DFT results

At the DFT-r2SCAN level, Sr<sub>2</sub>LaIr<sub>9</sub> in R-3m shows a reflectance (450 nm) of 61 %, a reflectance (550 nm) of 63 %, a reflectance (633 nm) of 68 % and a reflectance (650 nm) of 68 %.

According to r²SCAN+rVV10, Ag<sub>2</sub>I<sub>2</sub>Cl<sub>5</sub> in C2/m has a reflectance (450 nm) of 18 %, a reflectance (550 nm) of 21 %, a reflectance (633 nm) of 20 % and a reflectance (650 nm) of 20 %.

According to DFT-r2SCAN, Ta<sub>2</sub>RuB<sub>2</sub> in P4/mbm has a reflectance (450 nm) of 47 %, a reflectance (550 nm) of 54 %, a reflectance (633 nm) of 56 % and a reflectance (650 nm) of 57 %.

At the DFT-r2SCAN level, ScIr<sub>2</sub>Ga in P4/mmm shows a reflectance (450 nm) of 51 %, a reflectance (550 nm) of 50 %, a reflectance (633 nm) of 52 % and a reflectance (650 nm) of 51 %.

At the r²SCAN+rVV10 level, Fr<sub>2</sub>Te<sub>2</sub>Se<sub>3</sub> in C2/m shows a reflectance (450 nm) of 30 %, a reflectance (550 nm) of 36 %, a reflectance (633 nm) of 46 % and a reflectance (650 nm) of 48 %.

According to DFT-r2SCAN, TaV<sub>4</sub>Ru<sub>5</sub> in P4/mmm has a reflectance (450 nm) of 64 %, a reflectance (550 nm) of 60 %, a reflectance (633 nm) of 60 % and a reflectance (650 nm) of 61 %.

At the DFT-r2SCAN level, BaNi<sub>2</sub>Si<sub>2</sub> in Cmcm shows a reflectance (450 nm) of 42 %, a reflectance (550 nm) of 46 %, a reflectance (633 nm) of 49 % and a reflectance (650 nm) of 49 %.

At the DFT-r2SCAN level, Zr<sub>3</sub>RuRh<sub>2</sub>Ga<sub>3</sub> in P-62m shows a reflectance (450 nm) of 53 %, a reflectance (550 nm) of 51 %, a reflectance (633 nm) of 45 % and a reflectance (650 nm) of 45 %.

According to DFT-r2SCAN, BaSrCuGe<sub>2</sub>Si in Fmmm has a reflectance (450 nm) of 42 %, a reflectance (550 nm) of 43 %, a reflectance (633 nm) of 41 % and a reflectance (650 nm) of 41 %.

According to DFT-r2SCAN, Sc4AuC2Sb in P-6m2 has a reflectance (450 nm) of 52 %, a reflectance (550 nm) of 50 %, a reflectance (633 nm) of 45 % and a reflectance (650 nm) of 44 %.

According to DFT-r2SCAN, Ca<sub>2</sub>Ag<sub>17</sub> in R-3m has a reflectance (450 nm) of 82 %, a reflectance (550 nm) of 88 %, a reflectance (633 nm) of 90 % and a reflectance (650 nm) of 90 %.

At the DFT-r2SCAN level, Pd<sub>5</sub>Bi in Cmme shows a reflectance (450 nm) of 57 %, a reflectance (550 nm) of 63 %, a reflectance (633 nm) of 65 % and a reflectance (650 nm) of 66 %.

According to DFT-r2SCAN, CaAg8Bi3 in P3m1 has a reflectance (450 nm) of 60 %, a reflectance (550 nm) of 62 %, a reflectance (633 nm) of 62 % and a reflectance (650 nm) of 61 %.

According to DFT-r2SCAN, Ni<sub>2</sub>PdAl<sub>2</sub> in P4/mbm has a reflectance (450 nm) of 51 %, a reflectance (550 nm) of 50 %, a reflectance (633 nm) of 56 % and a reflectance (650 nm) of 58 %.

According to r²SCAN+rVV10, AsP in P3m1 has a reflectance (450 nm) of 36 %, a reflectance (550 nm) of 34 %, a reflectance (633 nm) of 35 % and a reflectance (650 nm) of 35 %.

At the DFT-r2SCAN level, SrNiSn<sub>2</sub> in R-3m shows a reflectance (450 nm) of 41 %, a reflectance (550 nm) of 37 %, a reflectance (633 nm) of 42 % and a reflectance (650 nm) of 43 %.